Simulation summary

Calculations on the (100) surface of LaScTiIr2 (I-4m2) (4.3 Å film) with vdW-DF yield a mean density of states in a window of roughly ±0.2 eV centred on E_F of 0.984 states/eV per atom. Calculations on the (110) surface of B2 GdAl (Pm-3m) (5.1 Å film) with r²SCAN yield a mean density of states in a window of roughly ±0.2 eV centred on E_F of 0.730 states/eV per atom, a DOS spin polarization near E_F of 23.67 % and a maximum site-projected spin moment of 7.021 μB. With r²SCAN, we obtain for a V4ZnC2S(11-20) slab (P-6m2) (thickness t = 6.0 Å) a mean density of states in a window of roughly ±0.2 eV centred on E_F of 0.776 states/eV per atom. Calculations on a Ca4La2As3O2(101) slab (I4/mmm) (thickness t = 8.9 Å) with r²SCAN yield a mean density of states in a window of roughly ±0.2 eV centred on E_F of 0.496 states/eV per atom.